Task: estimate the DFT (r2SCAN) result for LiMn4Ir2Pt5 (P4/mmm).
Answer: largest atomic moment 3.78 μB, magnetisation 0.00 T, size of the spin polarisation at Fermi level 0.00 % and lead of parallel spins over the best other order -208 meV per magnetic atom

Q: What does r2SCAN+rVV10 give for Mn2RhH4Br (No. 115)?
A: The largest atomic moment is 3.84 μB, the magnetisation is 0.00 T and the lead of parallel spins over the best other order is -71 meV per magnetic atom.

Task: estimate the DFT (r2SCAN) result for Ti6CuGa (No. 139).
Answer: largest atomic moment 0.84 μB, magnetisation 0.00 T, size of the spin polarisation at Fermi level 0.00 % and lead of parallel spins over the best other order -28 meV per magnetic atom

Task: estimate the DFT (r2SCAN) result for Cr4Co4Ga3 (No. 139).
Answer: largest atomic moment 2.29 μB, magnetisation 0.00 T and size of the spin polarisation at Fermi level 0.00 %